Within r2SCAN, monoclinic Ti₆C₅O (space group C2/m) is found to have an imaginary part of the dielectric constant due to interband transitions at 0.5 eV of 29, an imaginary part of the dielectric constant due to interband transitions at 0.75 eV of 16, an imaginary part of the dielectric constant due to interband transitions at 1 eV of 12, an imaginary part of the dielectric constant due to interband transitions at 1.25 eV of 8.8, an imaginary part of the dielectric constant due to interband transitions at 1.5 eV of 8.3 and an imaginary part of the dielectric constant due to interband transitions at 2 eV of 10.

HfFe8Al3 (space group P3m1) was studied in r2SCAN, where its net spin moment equals 0.0 Bohr magnetons per atom.

Within r2SCAN, monoclinic MnCu₆Zn₂ intermetallic (space group C2/m) is found to have an avg. Bader vol. (Mn) of 11.6 Å³, an avg. Bader vol. (Cu) of 12.4 Å³ and an avg. Bader vol. (Zn) of 12.2 Å³.

hexagonal Y₃Sc₃ReTe₂ (yttrium scandium rhenium telluride) (space group P6̄2m) was studied in r2SCAN, where its minimum Sc–Re interatomic distance equals 2.73 Å, its minimum Y–Re interatomic distance equals 3.10 Å and its minimum Sc–Te interatomic distance equals 3.16 Å.